| Crystal | Symmetry | Theory | Mean atomic volume [Å³ per atom] |
|---|---|---|---|
| PdTeS | P-1, #2 | r2SCAN+rVV10 | 23.2 |